Simulation summary

PBEsol run on AlN(101̄0) with NH₂ and H coadsorbed one per site on all first-layer Al and N atoms respectively, band of the symmetric N-H stretch of weakly hydrogen-bonded NH2 bonded to Al (6 modes per cell), cell area 0.9 nm² (remark: not checked against measurements; rough, from few k-points) finished: sum of the two in-plane components of the infrared intensity per cell = 1200 km/mol
r²SCAN+rVV10 run on pristine Si(001)(2×1), band of the Si-H stretch of SiH bonded to three Si (one mode per cell) at the reacting site after the step GeH4(g) → GeH3* + H* (at neighbouring atoms of two dimers in one row (bare Si and bare Ge)), cell area 2.4 nm² (remark: not checked against measurements; this method's intensities are noisy on Si and Ge, and weak ones by twofold or more; the product may have lower forms) finished: infrared intensity I_⊥ (per cell, field perpendicular to the surface plane) = 12 km/mol